Calculated properties

1. Nb2MoPt (Fm-3m): PBEsol bulk elastic modulus 237 GPa